First-principles data

Pt2CuAl [P4/mmm, No. 123], Al-site Si, doped with 25% silicon by HSE06 => density of states within about 0.4 eV of the Fermi energy 0.176 states/eV per atom
CsCo3O6 [C2/m], (010) surface, 8.4 Å film by r2SCAN => CBM depth below vacuum 5.28 eV
WMoS2Se2, N substituting for S (next to 2 Mo and 1 W) in a sheet, 1 in 12 by HSE12s => calculated largest eigenvalue gap in the neighborhood of the Fermi level 1.087 eV, total spin moment per cell 1 Bohr magnetons, highest spin magnetic moment among all atomic sites 0.278 Bohr magnetons
Li2HgSiSe4 [I-42m, No. 121], (100) facet, 8.6 Å slab by HSE06 => CBM depth below vacuum 4.09 eV
Ag2In3Sn2 [C2/m, No. 12], (100) facet, 8.3 Å slab by LDA (remark: doubtful) => density of states within about 0.2 eV of the Fermi energy 0.395 states/eV per atom
MgHg2Zn2Se5 [I-4m2, No. 119], (100) facet, 4.2 Å slab by HISS (remark: doubtful: it includes the strain energy of another functional's geometry) => surface energy γ 0.26 J/m2
geikielite (magnesium titanium trioxide), Mg-site Te, substituted fraction x = 1/8 by rMS-RPBEl => total spin moment per cell 2 Bohr magnetons, highest spin magnetic moment among all atomic sites 0.417 Bohr magnetons
ScAgSe2 [P-3m1, No. 164], (10-10) facet, 13.4 Å slab by LDA (remark: doubtful: it includes the strain energy of another functional's geometry) => surface energy γ 0.73 J/m2
Ba2GaBi5 [I4mm], Sn substituting for Bi (12-fold site), 1 in 20 by PBEsol (remark: doubtful) => substitution energy -0.09 eV
Co4FePtNi12 [P-1, No. 2] by PBEsol => density of states within about 0.4 eV of the Fermi energy 1.218 states/eV per atom, spin polarization near EF -63.37 %, highest spin magnetic moment among all atomic sites 2.723 Bohr magnetons, energy of mixing ΔE_mix (reference states: Co2FeNi6 and Co2PtNi6, both in space group C2/m) 2.798 meV/atom
MnCoAl12 [Amm2, No. 38], neutral Al vacancy defect (next to 10 Al and 1 Mn), 42-atom supercell by PBEsol => density of states within about 0.4 eV of the Fermi energy 0.332 states/eV per atom
RhPt2B [Pmmn, No. 59], neutral Pt vacancy defect, 32-atom supercell by HSE06 => density of states within about 0.4 eV of the Fermi energy 0.475 states/eV per atom